Computed values

Ni₃Ag₂Bi (P6̄m2, #187), constrained to the Ni₃In₂Bi lattice | DFT-PBEsol | electronic density of states near the Fermi level (within about 0.2 eV): 0.811 states/eV per atom
Zn₂CuAl₃ (P3̄m1, #164) | DFT-PBEsol | electronic density of states near the Fermi level (within about 0.2 eV): 0.380 states/eV per atom
ScInAuAl (Pmmm, #47) | DFT-r2SCAN | calculated band gap: 0.00 eV
CdCuSb2 (Amm2) | PET-OMat-S (machine-learned potential) (remark: without LO-TO splitting) | top zone-centre optical mode: 166 cm⁻¹